amorphous Al2O3 surface with an OH density of 7.2 nm⁻², reaction O-[C4H12NSi]* + WCl5 → O-WCl4* + [C4H12NSi]Cl at a full inhibitor layer of bis(dimethylamino)dimethylsilane (bound by SiMe2(NMe2)2 + H* → SiC4H12N* + C2H7N; 1.8 per nm²), cell footprint 1.11 nm² by r2SCAN+rVV10 (remark: not checked against measurements; from a constrained structure, not a true saddle; one patch of a glass that a learned potential made; the slab has a lower form; the true top may be higher) => transition-state energy (relative to the separated reactants) -0.61 eV
W(110) (clean surface), reaction CH3S* + H2 → MeSH + H* at a full inhibitor layer of methanethiol (bound by MeSH → CH3S* + ½ H2; 8.1 per nm²), 1.48 nm² periodic slab, gas held at 10 Pa by transition-state theory on rev-vdW-DF2//r2SCAN+rVV10 (remark: r2SCAN+rVV10 missed its lab check on layers' densities and losses; a higher saddle may lie on the way; the loss may only thin the layer) => log10 of the net rate per site in s⁻¹, ignoring competing reactions (150 °C) -12.8, log10 of the net rate per site in s⁻¹, ignoring competing reactions (250 °C) -9.8, log10 of the net rate per site in s⁻¹, ignoring competing reactions (350 °C) -7.7, log10 of the net rate per site in s⁻¹, ignoring competing reactions (450 °C) -6.2